Within one-shot HSE06 on r2SCAN+rVV10 orbitals and geometries, an M-phase (P21/c) ZrO₂ (1̄11) film with 5 layers of metal ions and vacuum on both sides (in-plane lattice relaxed, with areas as cut, bare) (remark: not checked against measurements) is found to have a surface energy per unit area (mean of both faces) of 1.01 J m⁻² and an E − E(bulk monoclinic P21/c) of 279.7 meV per cation.
Within one-shot HSE06 on r2SCAN+rVV10 orbitals and geometries, a vacuum-separated HfO₂ (110) slab containing 6 cation planes and constructed from the tetragonal structure (space group P42/nmc) (indexed on a 3.6 × 3.6 × 5.2 Å cell, with 1 H2O taken up on each face per 26 Å² cell) (remark: the same calculation in r2SCAN+rVV10 missed its lab check; it may have no barrier to the lower form; only metastable) is found to have a surface energy per unit area (mean of both faces, relative to the crystal and free H2O at 0 K) of 0.77 J m⁻².
Within HSE06 on r2SCAN+rVV10 geometries, an M-phase (P21/c) Hf₀.₅Zr₀.₅O₂ (110) film with 8 layers of metal ions and vacuum on both sides (Hf and Zr in alternate planes, with 1 × (O replaced by NH) on each face per 38 Å² cell) (remark: not checked against measurements) is found to have a surface energy per unit area (mean of both faces, relative to the crystal and free NH3 and H2O at 0 K) of 1.91 J m⁻², an E_form referenced to monoclinic P21/c bulk and free molecular NH₃ and H₂O at 0 K of 569.2 meV per cation, an energy of the uncleaved crystal above the bulk monoclinic phase (space group P21/c) of 0.1 meV per cation and a reaction energy relative to the bare film per O replaced by NH, with NH₃ consumed and H₂O released (negative if favorable) of 1.122 eV.
Within one-shot HSE06 on r2SCAN+rVV10 orbitals and geometries, a freestanding anatase (I41/amd) TiO₂ (110) slab with 12 cation layers (bare) (remark: not checked against measurements) is found to have a surface energy per unit area (mean of both faces) of 1.22 J m⁻².
Ni₂Si(100) surface (Pnma, orthorhombic) (outer planes as cut: Ni/Ni/Ni/Ni at depths of 0.0/0.6/1.1/1.7 Å, axes: 5.0 × 3.7 × 7.0 Å) was studied in r2SCAN+rVV10//rev-vdW-DF2 (remark: not checked against measurements), where its surface energy per unit area (at mid-range chemical potentials) equals 3.27 J m⁻².